Calculated properties

| formula | space group | system | method | remark | result |
|---|---|---|---|---|---|
| AlCl₃ on the pristine SrO-terminated (001) surface of tetragonal SrTiO₃ | - | adsorbed as the whole molecule, 0.83 per square nanometre | r²SCAN+rVV10 | the real surface's reconstruction is left out | minimum Cl-Sr distance between adsorbate Cl and surface Sr 3.05 Å; minimum Al-O distance between adsorbate Al and surface O 1.71 Å; maximum change in Al–Cl bond length upon adsorption 0.105 Å |
| Ru | P6₃/mmc | foreign In atom on the (0001) crystal face, unreconstructed vicinal (011̄9) surface, close-packed A-type step (square microfacet), alternating A and B steps, average terrace width 10.5 Å, one In per 8.1 Å of step length, relative to In substituting for a surface-layer Ru atom at the terrace center | PBEsol | not checked against measurements | site energy E_site of an impurity substituting for a host Ru atom in the step-edge row -0.31 eV; substitutional site energy at a surface-layer Ru position at the step bottom 0.77 eV; E_site (solute adatom attached to the step, μ_Ru = E_bulk per atom) -0.24 eV; energy of the terrace adatom site, with the extra Ru atom at its bulk chemical potential 0.74 eV |
| GaN | F4̄3m | extrinsic stacking fault (ESF) on (111), spacing between periodic images d = 49 Å | HSE06 on r²SCAN geometries | - | computed Eg without the fault 3.017 eV |
| SiO₂/Si(001) | - | Si dangling bond (backed by three Si, a model of the Pb1 centre) (charge 0; spin moment 1 μB; 0.7 Å into the Si from the interface; nearest its centre are Si at 0.0 Å, Si at 2.3 Å and Si at 2.3 Å) in a stack | PBEsol on HSE06 geometries | atoms' shifts narrowly missed their lab check; one small model of the interface | initial-state contribution to the defect-induced O 1s binding-energy shift of an atom 3.6 Å from the defect's center -0.02 eV; initial-state contribution to the defect-induced Si 2p binding-energy shift of an atom 3.6 Å from the defect's center 0.04 eV; mean initial-state O 1s core-level shift (CLS) in binding energy due to the defect for 2 atoms at 3.7 Å from its centre -0.01 eV; initial-state contribution to the defect-induced Si 2p binding-energy shift of an atom 3.9 Å from the defect's center -0.01 eV; mean initial-state Si 2p core-level shift (CLS) in binding energy due to the defect for 3 atoms at 4.0 Å from its centre 0.01 eV; initial-state contribution to the defect-induced Si 2p binding-energy shift of an atom 4.1 Å from the defect's center 0.01 eV |
| the Σ9 (114)[1-10] symmetric tilt grain boundary in rock-salt HfN | - | - | r2SCAN | not checked against measurements; the cut leaves faces that lie above the crystal's plain ones | work of separation, W_sep 2.92 J m-2 |
| F at the Σ5 (310)[001] symmetric tilt grain boundary in fcc Ir | - | substituting for Ir, 1.07 solute atoms per nm² | r²SCAN + Landauer transport | this method missed its lab check on pure metals' clean boundaries; may not be converged | change in specific resistance relative to the clean grain boundary 0.008 fΩ m²; AR 0.798 fΩ m²; 1 − T̄ (T̄ = mean electron transmission probability) 62.0 %; areal Landauer conductance 0.7772 ×10¹⁵ S/m² |
| interstitial H in amorphous In-Ga oxide (In:Ga = 1:1) | - | 180-atom sample no. 3, Fermi level at the conduction band minimum, against ½H2 | HSE06 (relaxed in HSE06) | a learned potential made the glass; not checked against measurements | formation energy at the most stable site in charge state +1 -1.07 eV; minimum E_form over sites (q = -1, non-hydride structures omitted at q = -1) 1.01 eV |
| the reaction Al(CH3)2Cl* + IrF6* → Al(CH3)2ClF* + IrF5* on Al/Ir-terminated IrAl(110) | - | - | rev-vdW-DF2 | further bonds break past the saddle | TS Ir···F distance (bond cleavage) 2.27 Å; transition-state Al–F distance for the bond being formed 2.48 Å; transition-state imaginary-mode wavenumber with immobile slab atoms, sign dropped 41 1/cm; Q_ads^TS (Bader, net) -1.88 e; ΔZPE‡ (forward) -0.01 eV |
| Hf₂CoP | P2₁/m | r²SCAN geometry, b < a < c setting | HSE06 + Boltzmann transport with a constant relaxation time | the same calculation in r2SCAN missed its lab check on Hall coefficients for a constant mean free path | orientationally averaged weak-field ordinary Hall coefficient at 295 K 0.454 ×10⁻¹⁰ m³/C |
| gas-phase reaction Al(CH3CH(CH3)O)(CH3)2 + Si(OH)(NH2)3 → Al(CH3CH(CH3)O)(OSi(NH2)3)(CH3) + CH4 | - | second reactant: a molecular model of a silanol on nitride; surface modeled: silicon nitride | transition-state theory with Eckart tunneling on ωB97M-V//ωB97X-D3(BJ) | not checked against measurements; overstated, as the saddle lies below the reactants | log10 k at 100 °C (high-pressure limit, k in cm³ molecule⁻¹ s⁻¹) -13.3; log10 k at 200 °C (high-pressure limit, k in cm³ molecule⁻¹ s⁻¹) -14.2; log10 k at 300 °C (high-pressure limit, k in cm³ molecule⁻¹ s⁻¹) -14.7; log10 k at 400 °C (high-pressure limit, k in cm³ molecule⁻¹ s⁻¹) -15.0 |
| ligand-exchange equilibrium [Si(OH)₄] + H₄SiO₄ ⇌ [Si(H₃SiO₄)(OH)₃] + H₂O in water | - | ligand, in any protonation state: silicate | ωB97M-V/SMD//B3LYP-D4 with 12 explicit outer waters plus a DLPNO-CCSD(T) correction found without them | not checked against measurements, and ωB97M-V/SMD's mean absolute error on binding constants is 1.8 log units; a structure keeps a stray imaginary mode | logarithm of the equilibrium constant (log_10 K) at 25 °C 1.4 |
| Mn(CO)₅⁻ production from Mn₂(CO)₁₀ by gas-phase dissociative attachment (neutral fragment Mn(CO)₅) | - | - | ωB97M-V//ωB97X-D3(BJ) | not checked against measurements | thermochemical reaction threshold ΔE(0 K) -0.61 eV |
| *SiClI₃ → *SiClI₂ + *I on the Ni/Si-terminated NiSi(111) facet | - | - | RPBE//rev-vdW-DF2 | the saddle is mainly another motion than the bond's breaking; the reactant is unbound in this method, so this means little | forward barrier Ea,fwd, referenced to the adsorbed reactant 0.27 eV |
| CH₃OH(ads) → CH₂OH(ads) + H(ads) on Rh(111) at a CO precoverage of 9.9 nm⁻² | - | simulation cell of 1.01 nm² in the surface plane | rev-vdW-DF2 | this method missed its lab check on clean surfaces' barriers; the barrier may be too high, as the path starts above the reactants' lowest state; any barrier to entering the layer is left out | transition-state energy relative to the gas-phase reactant 0.20 eV |
| [SnF₂(H₂O)]⁰(aq) | - | distorted trigonal pyramidal, singlet | B3LYP-D4/C-PCM with no outer waters | - | bond length d(Sn-F) 2.053 Å; Sn–O(H2O) bond length 2.370 Å |
| W₅Si₃ | I4/mcm | off-center O_Si, Si-8h site | PBEsol + defect scattering theory | not checked against measurements; spin-orbit coupling would change it; another form has nearly the same energy | Δρ0,avg/c in the dilute limit 37.9 μΩ cm per at.% |
| monoclinic HfO₂ | - | vacancy on the Hf sublattice, M_tot = 1 μ_B at q = -1, M_tot = 0 μ_B at q = -2, metastable state at q = -1 | r2SCAN | one charge is never the lowest (negative U); such energies were too low in their lab check | vertical transition energy for radiative electron capture, initial charge state -1 1.91 eV |
| amorphous In-Ga-Zn oxide (In:Ga:Zn = 2:1:2) | - | Zn atom (neighbours O at 1.95, 1.98, 2.04 and 2.09 Å; nearest metal Zn at 2.92 Å; 3.44 Å from the defect) at an O vacancy holding one H (charge 0; as H on metal; the missing O was bonded to 1 In, 1 Ga and 1 Zn; nearest metals Ga at 1.8 Å, Zn at 1.9 Å, In at 2.7 Å, Zn at 3.0 Å and Zn at 3.3 Å) | LAK on r²SCAN geometries | not checked against measurements; a learned potential made the glass; it may ionize in a larger cell; the isotropic part lacks core polarization; this form is never the stable one in HSE06 | a_iso(⁶⁷Zn) 20.0 MHz; ⁶⁷Zn hyperfine principal value (smallest in magnitude) 18.5 MHz; intermediate-magnitude principal value of the ⁶⁷Zn hyperfine tensor 19.2 MHz; ⁶⁷Zn hyperfine coupling Azz (largest-magnitude principal value) 22.2 MHz |
| aqueous C4H15N3²⁺ | - | singlet, protonated at amine N ×2; ligand, in any protonation state: diethylenetriamine | B3LYP-D4/C-PCM with 12 explicit outer waters | - | average number of H-bonds donated to outer-shell waters 4.7; average number of solute–outer water hydrogen bonds with the solute as acceptor 0.7 |
| the gas-phase ligand exchange SiH2Cl2 + Al(N(CH3)2)3 → SiHCl2N(CH3)2 + AlH(N(CH3)2)2 | - | - | ωB97M-V//ωB97X-D3(BJ) | not checked against measurements; a lower saddle may exist | 298 K enthalpy of the transition structure for elementary step 1 of 2 on the singlet PES relative to infinitely separated reactants -7.3 kJ mol⁻¹ |
| wurtzite GaN co-doped with Mg (16.7% of cation sites) and Ti (16.7% of cation sites) | - | zero pressure, one Ga₃₂Mg₈Ti₈N₄₈ SQS | HSE06 | not checked against measurements | unit-cell parameter a 3.234 Å; c 5.180 Å |
| bare (111) face of copper | - | reaction [C4H10N]* + HfCl4 → Cl* + [C4H10N]HfCl3 at a full inhibitor layer of butylamine (bound by BuNH2 → C4H10N* + ½ H2; 6.1 per nm²), less one molecule per cell,, lateral cell area: 1.48 nm² | rev-vdW-DF2//r²SCAN+rVV10 | not checked against measurements; the top may be a constrained point on the way into the layer | energy of the transition state with respect to the separated reactants 0.58 eV |
| gaseous In(OEt)3 | - | name: triethoxoindium | ωB97M-V//ωB97X-D3(BJ) | - | O 2p weight in the hole orbital created by vertical ionization 76 %; H 1s weight in the hole orbital created by vertical ionization 11 %; C 2p weight in the hole orbital created by vertical ionization 10 %; RMS radius of the orbital vacated by vertical ionization 1.6 Å |
| amorphous In-Ga-Zn oxide (In:Ga:Zn = 1:1:2) | - | Ga atom (with a share of the trapped electrons; neighbours O at 1.84, 1.86 and 1.90 Å; nearest metal Zn at 2.55 Å; 1.73 Å from the defect) at an O vacancy (charge 0; the missing O was bonded to 1 In, 1 Ga and 2 Zn; nearest metals Ga at 1.7 Å, Zn at 1.7 Å, In at 1.8 Å, Zn at 2.3 Å and In at 3.4 Å) | r²SCAN ΔSCF | not checked against measurements; a learned potential made the glass | ΔBE(Ga 2p) relative to the Ga mean in the defect-free film -0.59 eV |